DFT results

La₂C₃ (I4̄3d, #220), (110)-oriented surface, top layer 2 C, then C
functional: r²SCAN
WF: 3.19 eV

LaNiPdSi₂ (I4̄m2, #119), (101)-oriented surface, top layer Pd, then Si
functional: r²SCAN
WF: 4.80 eV

ZnGeAs₂ (R3m, #160), (0001)-oriented surface, top layer As, then Ge
functional: r²SCAN
WF: 5.31 eV

Sc6NiTe2 (P-62m), (11-20) surface, ending in Sc over 2 Sc
functional: r²SCAN
WF: 3.21 eV

La₃Pd₅Si (Imma, #74), (010)-oriented surface, top layer 2 Pd, then La
functional: r²SCAN
WF: 3.82 eV

SrIn₄ (C2/m, #12), (001)-oriented surface, top layer In, then In and Sr
functional: r²SCAN
WF: 4.08 eV

Sr₂Rh₄PtB₄ (Fmmm, #69), (001)-oriented surface, top layer half a layer of Rh, then Sr
functional: r²SCAN
WF: 3.16 eV

SmZnSn (P6₃/mmc, #194), (0001)-oriented surface, top layer Sm, then Zn
functional: r²SCAN
WF: 3.05 eV

TaNb₅ (Cmmm, #65), (110)-oriented surface, top layer Nb, then Nb and Ta
functional: r²SCAN
WF: 3.85 eV

Y₂Zn₃Ge (Fmmm, #69), (001)-oriented surface, top layer ZnGe, then 2 Zn
functional: r²SCAN
WF: 4.36 eV

Y₈CuAl₃ (P6₃mc, #186), (101̄0)-oriented surface, top layer Y, then Y₂Al₂
functional: r²SCAN
WF: 3.04 eV

Ti₂Pd₃ (Cmcm, #63), (001)-oriented surface, top layer Ti₂Pd₃, then Ti₂Pd₃
functional: r²SCAN
WF: 4.31 eV

W₂As₃ (C2/m, #12), (100)-oriented surface, top layer As, then As, As and W
functional: r²SCAN
WF: 5.22 eV

TaNbInC (P6̄m2, #187), (101̄1)-oriented surface, top layer In, then Ta and C
functional: r²SCAN
WF: 4.02 eV

Ba₈As₅Se (I4̄, #82), (110)-oriented surface, top layer half a layer of Se, then Ba
functional: r2SCAN+rVV10
WF: 3.49 eV

Sc₃ZrAl₈ (R3m, #160), (011̄2)-oriented surface, top layer 2 Sc, then 2 Al
functional: r²SCAN
WF: 3.62 eV

LuNiSn₄ (Cmmm, #65), (130)-oriented surface, top layer Sn, then Sn and NiSn
functional: r²SCAN
WF: 4.37 eV

HgCdTeS (R3m, #160), (0001)-oriented surface, top layer half a layer of Hg, then S
functional: r2SCAN+rVV10
WF: 5.55 eV

HfFeSi (Pnma, #62), (001)-oriented surface, top layer Hf, then Si
functional: r²SCAN
WF: 3.98 eV

MnPtAl (P6₃/mmc, #194), (101̄1)-oriented surface, top layer Al, then Pt
functional: r²SCAN
WF: 4.36 eV

Mg₆CrVO₈ (P4/mmm, #123), (101)-oriented surface, top layer Mg₂O₂, then MgVO₂
functional: r²SCAN
WF: 2.47 eV

Cr₄AlB₆ (Cmmm, #65), (010)-oriented surface, top layer Al, then Cr
functional: r²SCAN
WF: 4.06 eV

NiTiVS₄ (Imma, #74), (110)-oriented surface, top layer Ni, then TiVS₄
functional: r²SCAN
WF: 5.16 eV

CaLa₃Au₂ (Pmc2₁, #26), (001)-oriented surface, top layer La, then 2 Au, La and Ca
functional: r²SCAN
WF: 2.49 eV